Simulation summary

When a ferroelectric Pca2_1 Hf0.5Zr0.5O2(111) film sandwiched between Ru(0001) electrodes under short-circuit conditions (6 cation planes thick, ordered alloy, hcp Ru strained to fit the film, abrupt single-domain model, polarization counted from cubic fluorite, with Nb in place of all the outermost cations and 1/2 O added for each outermost cation at its top interface, polarized toward the top interface) is calculated with TASK on r²SCAN+rVV10 geometries (remark: not checked against measurements; the film became distorted at an interface), the out-of-plane electric field in the film (negative if it opposes the polarization) is -0.8 MV/cm.